Calculated properties

Compound	Space group	System	Method	Remark	Result
amorphous HfO2 with 6.7 F per nm²	-	surface Hf atom (bonded to 5 O and F, and to C of the adsorbate; 3.4 Å below the adsorbate-free surface's top heavy atom) beside intact adsorbed Ru(EtCp)2, coverage 0.84 per nm²	HSE06 ΔSCF on r²SCAN+rVV10 geometries	its lab check passed, but had no case like this; one small patch, and a learned potential made the glass; the surface is metastable, as it has a lower form; its calibration, in a metal, may not carry over; less sure, as electrons probably drifted into a level that the hole pulls down; less sure for a transition metal in a compound	Hf 4f7/2 core ionization energy (relative to the vacuum level of the surface with no adsorbate, calibrated using one experimental peak) 22.52 eV
wet chemical oxidation of the Si-Si bond of SiH$_2$(SiH$_3$)-SiH$_3$ (Si cluster model) with aqueous H$_2$O$_2$	-	1 M etchant, +4 explicit H2O, multi-step oxidation	ωB97M-V/C-PCM//B3LYP-D4	this method missed its lab check; the change with temperature is unreliable	log10 k (Eyring, per bond, k in s⁻¹, 80 °C, 1 M etchant) -7.2
β-Ga2O3	C2/m	Hg on Ga's site, charge +1, spin 1, on the Ga site with 6 O at a mean 2.00 Å, about Cs symmetry, nucleus: Hg with 6 O at 2.09 to 2.20 Å, part of the defect and with the most spin	DD-PBE0 on HSE06 geometries	the isotropic part lacks core polarization	isotropic ¹⁹⁹Hg hyperfine coupling a -1751 MHz; anisotropic ¹⁹⁹Hg hyperfine constant b (A∥ = a + 2b) -18.2 MHz
solid Fe(C11H19Si)2 (C11H19Si has SMILES CC1(C)C=C[C-]([Si](C)(C)C)C=C1)	-	molecular crystal, space group P21/c, 8 formula units per primitive cell	rev-vdW-DF2	-	mean r(Fe–C) 2.073 angstrom; shortest intermolecular C···H distance 2.67 angstrom; nearest H–H distance between neighbouring molecules 2.17 angstrom; nearest C–C distance between neighbouring molecules 3.62 angstrom
w-AlN	-	complex of substitutional C on the N site and the H interstitial (C$_{\mathrm{N}}$–H$_{\mathrm{i}}$), C1 geometry, q = +4	PBEsol at r²SCAN's lattice	the structure may be metastable in r2SCAN	bond length r(H–C) in the defect centre 1.093 angstrom
initially clean Al(110) with 4.4 Cl atoms added per nm²	-	recoil ejection of AlCl from the surface, kick along the outward normal to the group fragment of 1 Al and 1 Cl as a whole with ligands that it shared with its neighbours, which has 7 Al-Al, 1 Al-Cl and 1 Cl-Al bonds to the surface and whose Al lies 2.12 Å below the highest atom, 0.90 nm² cell at 0 K, one trajectory after a recoil of 3.208 eV	r²SCAN molecular dynamics	-	greatest force pulling the fragment of 1 Al and 1 Cl back 2.42 eV/Å; rise of the fragment of 1 Al and 1 Cl at the greatest force 0.60 Å; angle of its flight from the normal (as the fragment of 1 Al and 1 Cl comes clear) 15 degrees; kinetic energy of its lateral motion (as the fragment of 1 Al and 1 Cl comes clear) 0.01 eV; kinetic energy of its rotation and vibration (as the fragment of 1 Al and 1 Cl comes clear) 0.13 eV; kinetic energy of the slab (as the fragment of 1 Al and 1 Cl comes clear) 0.40 eV
a-Si$_3$N$_4$ whose surface holds 4.3 F and 4.3 NH per nm²	-	F atom (bonded to Si of the surface) of reacted WF6 (split into F5W (on N) and F (on Si)), surface concentration Γ = 0.86 nm⁻²	HSE06 ΔSCF on r²SCAN+rVV10 geometries	its lab check passed, but had no case like this; one small patch, and a learned potential made the glass; the surface is metastable, as it has a lower form; other products may be lower	F 1s core ionization energy (relative to the vacuum level of the surface with no adsorbate, calibrated using one experimental peak) 691.13 eV
cubic In$_2$O$_3$	-	complex of substitutional W on the In site and an O self-interstitial (W$_{\mathrm{In}}$–O$_{\mathrm{i}}$), C1 geometry, q = +3	DFT-r2SCAN	-	length of the defect's O-O bond 1.462 angstrom; total spin magnetic moment 0 Bohr magnetons
amorphous phase of In-Ga-Zn-O with 4:1:1 cation stoichiometry	-	hydroxyl's O at interstitial H (charge -1; with two electrons trapped on metals)	LAK ΔSCF on r²SCAN geometries	a learned potential made the glass; without the cell's charged background, about 0.2 eV higher per unit of positive charge; some sites may ionize in a larger cell; some sites aren't minima in HSE06; most sites include a lasting rearrangement of the glass; most sites are probably less stable than at charge +1	site-averaged O 1s CLS (30 sites, site BE minus mean O BE in the defect-free film) 1.33 eV; O 1s binding energy minus its mean over O atoms in the defect-free film, lowest of 30 sites 0.53 eV; maximum ΔE$_B$(O 1s) over 30 sites, referenced to the mean for O in the defect-free film 2.91 eV; mean O 1s core-level binding-energy shift over the 7 sites bonded to 2 In (relative to the O mean in the defect-free film) 1.06 eV; O 1s core-level shift (CLS) from the mean O 1s binding energy of the defect-free film, averaged over the 7 sites with 2 In and 1 Zn nearest neighbours 1.29 eV; mean O 1s core-level binding-energy shift over the 7 sites bonded to 3 In (relative to the O mean in the defect-free film) 1.39 eV
S substituting for Si at the coincidence interface of tetragonal MoSi2(110) with Ti-terminated TiN(111)	-	substituting for Si 0.5 Å from the interface plane, one solute atom per 0.71 nm², matched at 4:9 surface cells, rotated by 0.1°, TiN strained by 0.9% and 0.6%	DFT-r2SCAN	not checked against measurements; an idealized interface, with no sites tried inside the TiN	impurity segregation energy with respect to a substitutional lattice site in bulk MoSi$_2$ (negative if bound) -0.82 eV
amorphous In-Ga-Zn oxide (In:Ga:Zn = 1:4:1)	-	Ga atom (bonded to 5 O; 2.92 Å from the defect) at interstitial H (charge -1; as a hydroxyl; nearest metals Ga at 2.3 Å, Ga at 2.5 Å, Ga at 2.5 Å, Ga at 2.9 Å and In at 3.3 Å)	HSE06 on r²SCAN geometries	such values missed their lab check; a learned potential made the glass; metals trap two of the electrons, and in HSE06 such forms are almost never as stable as charge +1; includes a lasting rearrangement of the glass	C_Q (e²qQ/h) of ⁷¹Ga -20.6 MHz
MgO	No. 225	substitutional Nb on the Mg site (Nb$_{\mathrm{Mg}}$), charge 0, spin 3/2, about Oh symmetry, nucleus: O with 5 Mg at 2.02 to 2.12 Å and 1 Nb at 2.21 Å, 2.21 Å from the atom with the most spin, mean of 6 alike	DD-PBE0 on HSE06 geometries	-	isotropic part of the ¹⁷O hyperfine tensor -0.14 MHz; electron–nuclear dipolar coupling constant T for ¹⁷O (A∥ = A$_{iso}$ + 2T) 2.05 MHz; ¹⁷O quadrupolar coupling constant C$_Q$ -0.64 MHz; Voronoi spin population of the atom 0.101 electrons
2H-WSe2 (P63/mmc) with Cl on 2.08% of the Se sites (6.7×10²⁰ cm⁻³)	-	bulk layered crystal, periodic array of neutral dopants, at the undoped r2SCAN+rVV10 lattice, no spin-orbit coupling	r²SCAN on r²SCAN+rVV10 geometries	not checked against measurements	theoretical energy gap of the pure host crystal 1.136 eV
reaction Rh(C2H4)2(acac)* → Rh(CH3C(O)CHC(CH2)O)(C2H4)2* + H* on Rh(211) precovered with 1.7 acac per nm²	-	1.78 nm² cell, acac: acetylacetonate	optB88-vdW//rev-vdW-DF2	the same calculation in rev-vdW-DF2 missed its lab check on clean surfaces' barriers; it binds differently on the clean surface	difference in gas-referenced transition-state energy between the covered and clean surfaces (covered − clean) 1.55 eV
Al$_2$O$_3$(0001) (α phase, clean surface)	-	C atom (bonded to H and C, and to Al of the surface) of intact adsorbed C2H2, surface concentration Γ = 0.73 nm⁻²	r²SCAN+rVV10	-	length of the C–H bond 1.08 angstrom; r(C-C) 1.32 angstrom; C–Al bond length to the surface 1.92 angstrom; height relative to the topmost heavy atom of the surface before adsorption 2.2 angstrom
amorphous In-Zn mixed oxide with a molar In-to-Zn ratio of 1:2	-	In atom (bonded to 6 O at 2.12 to 2.30 Å), quenched, defect-free, sample ID 6	LAK on r²SCAN geometries	such values missed their lab check, which had only other elements; a learned potential made the glass	nuclear quadrupole interaction constant C_Q(¹¹⁵In) 106 MHz